Computed values

NbReSi (niobium rhenium silicide) (P-62m, no. 189) by r²SCAN → heat of formation -0.56 eV atom⁻¹
TiCo6P4 (titanium cobalt phosphide) (P-6m2, no. 187) by r²SCAN → heat of formation -0.62 eV atom⁻¹
Ti5Hg3 intermetallic (Cmmm, no. 65) by r²SCAN → heat of formation -0.09 eV atom⁻¹
AgAuTe4 (silver gold telluride) (P2/c, no. 13) by r²SCAN → heat of formation -0.09 eV atom⁻¹